We ran PET-OMAD-S (machine-learned potential) on LaAgMgIn4 in P4/mmm and found that its modulus of rigidity (Hill average) is 28.33 GPa, its VRH-averaged elastic modulus E is 72.71 GPa, its elastic stiffness coefficient c$_{11}$ is 92.14 GPa, its elastic stiffness coefficient c$_{12}$ is 25.47 GPa, its elastic stiffness coefficient c$_{13}$ is 41.41 GPa and its elastic stiffness coefficient c$_{33}$ is 107.6 GPa.
We ran PET-OMAD-S (machine-learned potential) on ZrSiN2O in Cc and found that its modulus of rigidity (Hill average) is 49.54 GPa, its VRH-averaged elastic modulus E is 133.7 GPa, its Poisson's ratio (Voigt–Reuss–Hill average) is 0.350, its longitudinal wave speed c$_L$ in a polycrystal is 7.785 km/s, its isotropic aggregate V$_S$ is 3.741 km/s and its elastic Debye temperature θ$_D$ is 504.2 K.
We ran MACE-MPA-0 (machine-learned potential) on AgGaSnY in Pmmm and found that its modulus of rigidity (Hill average) is 33.94 GPa, its VRH-averaged elastic modulus E is 86.69 GPa, its Poisson's ratio (Voigt–Reuss–Hill average) is 0.277, its longitudinal wave speed c$_L$ in a polycrystal is 3.899 km/s, its isotropic aggregate V$_S$ is 2.165 km/s and its elastic Debye temperature θ$_D$ is 255.9 K.
We ran DFT-LDA on CO$_3$Rb in R-3c and found that its modulus of rigidity (Hill average) is 5.07 GPa, its VRH-averaged elastic modulus E is 13.82 GPa, its elastic stiffness coefficient c$_{11}$ is 38.10 GPa, its elastic stiffness coefficient c$_{12}$ is 18.72 GPa, its elastic stiffness coefficient c$_{13}$ is 18.49 GPa and its elastic stiffness coefficient c$_{33}$ is 14.36 GPa.